Computed values

formula	space group	case	theory	remark	net spin moment of the cell [μB]	largest spin moment on one atom [μB]
γ-indium monoselenide	R3m	Pb_In defect (site 2 of 2), 1/14 substitution	DFT-LDA	doubtful	0.440	0.042
Ca₄Te₃Se	Pm3̄m	Bi_Ca defect (next to 2 Se and 4 Te), with 25% bismuth	GGA-PBEsol	doubtful	0.230	0.070